We ran MACE-MPA-0 (machine-learned potential) on Nb11Ru [Immm] (-3% uniaxial strain along [010]) and found that its energy difference ΔE with respect to the unstrained lattice is 11.88 meV/atom and its σ_uniaxial (tensile > 0) is -6.965 GPa.

We ran hybrid DFT (HSE06) on Ag2 V1 Zn5 [I4/mmm] and found that its DOS within ~0.2 eV of E_F is 0.285 states/eV per atom, its degree of spin polarisation around E_F is -43.53 % and its maximum local spin moment is 1.832 μB.